Simulation summary

formula & space group & system & method & remark & vacuum work function [eV] \\
\hline
AlMo$_{2}$Ti$_{3}$(1 1 0) surface & P4/mmm & 9.1 Å thick film & SCAN+rVV10 & - & 4.7 \\
BiSnAu$_{2}$ & - & slab cut parallel to the (001) plane, ~8 Å slab cut parallel to the {10-10} planes of the hexagonal parent structure & LDA & - & 4.6 \\
Ag$_{7}$Pd$_{2}$(10$\bar{1}$0) surface & P$\bar{3}$1m & 4.3 Å thick film & r²SCAN & doubtful & 4.3 \\
Sn$_{6}$Ni$_{4}$Ca(0 0 1) surface & I$\bar{4}$2m & 14.0 Å thick film & GAM & - & 4.2 \\
Ga$_{2}$CuPdBa(1 1 0) surface & P4/nmm & 8.7 Å thick film & r²SCAN & - & 3.1 \\
GaNi$_{3}$Mn(1 1 0) surface & C2/c & 7.8 Å thick film & HSE06 & doubtful & 4.3 \\
BiIrTh & - & slab cut parallel to the (110) plane, ≈7 Å thick, Th → Sc substitution at the outermost Th sites & r²SCAN & - & 4.0 \\
GaHf$_{2}$C(11$\bar{2}$0) surface & R$\bar{3}$m & 4.9 Å thick film & HSE06 & - & 3.5 \\
Hf$_{6}$Sb$_{2}$As & - & slab cut parallel to the (10$\bar{1}$0) plane, slab thickness of about 13 Å, indexed in the ordered cell, Hf atoms nearest the surface replaced with Zr & r²SCAN & - & 3.9 \\
Sn$_{3}$Pt$_{2}$Sc$_{3}$(10$\bar{1}$0) surface & P$\bar{6}$2m & 19.3 Å thick film & HISS & - & 4.0 \\
Nb$_{2}$Ti$_{2}$CN$_{3}$(1 1 0) surface & P4mm & 4.3 Å thick film & N12 & - & 2.7 \\
Pd$_{2}$Te & - & slab cut parallel to the (001) plane, ca. 12 Å thick & LDA & - & 4.8 \\
TaHfN$_{2}$(10$\bar{1}$0) surface & P$\bar{3}$m1 & 10.3 Å thick film & LDA & - & 3.4 \\
Sc$_{5}$AsSe$_{5}$(1 0 0) surface & C2/m & 17.1 Å thick film & HSE12s & - & 3.5 \\
TiCo2Si & - & (110) film, about 8 Å thick, with Rh for the outermost Co & r²SCAN & doubtful & 4.4 \\
MoTa(1 1 0) surface & P4mm & 6.8 Å thick film & r²SCAN & - & 4.7 \\
Cu$_{2}$AgNi(11$\bar{2}$0) surface & R3m & 5.2 Å thick film & r²SCAN & doubtful & 4.3 \\
AlIn$_{2}$NiIr$_{2}$Ti$_{3}$(0 1 0) surface & Amm2 & 12.6 Å thick film & r2SCAN-L & - & 4.3 \\
Cu$_{2}$Co(1 1 0) surface & P2/m & 8.5 Å thick film & r²SCAN & - & 4.5 \\
ZrHf$_{4}$C$_{5}$(0 0 1) surface & I4/m & 9.2 Å thick film & PBEsol & - & 4.0 \\
Zn$_{2}$IrGe(0001) surface & P6$_{3}$/mmc & 4.1 Å thick film & v2-sregTM & doubtful & 3.6 \\
FeCrSi(1 1 0) surface & F$\bar{4}$3m & 13.1 Å thick film & LDA & - & 4.9 \\
AlIn$_{4}$Mg$_{5}$(1 1 0) surface & P4/mmm & 4.5 Å thick film & HSE06 & - & 3.8 \\
Os$_{2}$NpSi$_{2}$(1 0 0) surface & I4/mmm & 4.1 Å thick film & PBEsol & - & 4.5 \\
Zn$_{4}$Ag$_{3}$Co(1 1 0) surface & P4/mmm & 4.0 Å thick film & r²SCAN & doubtful & 4.2 \\
Ca$_{2}$O$_{2}$Cl$_{3}$(0 1 0) surface & C2/m & 4.0 Å thick film & HSE06 & - & 6.8 \\
Ca3Au4Ge2 & C2/m & (110) surface, 8.2 Å film & WC & - & 3.4 \\
TiHfSi(10$\bar{1}$0) surface & P$\bar{6}$2m & 18.0 Å thick film & PBEsol & - & 3.9 \\
D019 SnTi$_{3}$(10$\bar{1}$1) surface & P6$_{3}$/mmc & 3.4 Å thick film & HSE06 & - & 3.8 \\
Sr5CaZn6 & Cmmm & (010) surface, 8.0 Å film & r²SCAN & - & 2.7 \\
InAgAu$_{2}$Y$_{3}$Mg$_{2}$(1 1 0) surface & Amm2 & 5.8 Å thick film & HSE06 & - & 3.3 \\
UPdSn & P63/mmc & (10-10) surface, 12.8 Å film & PBEsol+D3(BJ) & - & 4.7 \\